Calculated properties

r²SCAN gives Ca3P2S8 (P-3m1) (remark: has imaginary modes; without LO-TO splitting) a highest-frequency Γ mode without LO–TO splitting of 639 cm-1.
HSE06 + spin-orbit coupling predicts that thorium(IV) phosphide (I-43d, No. 220) has a 300 K thermoelectric power (TEP) without doping of -226 μV K⁻¹, a 600 K thermoelectric power (TEP) without doping of -146 μV K⁻¹ and a 900 K thermoelectric power (TEP) without doping of -104 μV K⁻¹.